Q: What does HSE06 ΔSCF on r²SCAN+rVV10 geometries give for a C atom (in CH3; bonded to 3 H, and to Si of the surface) of reacted AlMe2Cl (split into CH3AlCl (on O) and CH3 (on Si)) on dehydrated amorphous SiO$_2$ surface exposing strained silicon atoms and bearing 1.4 free OH groups per square nanometer (0.69 nm⁻² coverage) (remark: its lab check passed, but had no case like this; one small patch, and a learned potential made the glass; the surface is metastable, as it has a lower form; other products may be lower)?
A: The C 1s binding energy (referenced to the vacuum level of the adsorbate-free surface, calibrated to one measured line) is 290.57 eV.